First-principles data

HISS+SOC gives Ga8P4As3Sb (space group P3m1) a calculated lowest direct bandgap of 0.480 eV and a hole effective mass mh* harmonically averaged over directions of 0.210 mₑ.
optB86b-vdW gives tetragonal NbIn3 (space group I4/mmm) a density of states within about 0.2 eV of the Fermi energy of 0.225 states/eV per atom and a Fermi velocity averaged over the Fermi surface of 2.822 10⁵ m/s.
HSEsol gives cubic ZrIr2Zn (space group Fm-3m) (using the ZrCu2Zn cell parameters) a density of states within about 0.2 eV of the Fermi energy of 0.047 states/eV per atom.
DFT-r2SCAN predicts that TaRuCo (space group P63/mmc) (+1.5% uniaxial strain along [0001]) has a mean atomic volume of 13.7 Å³/atom.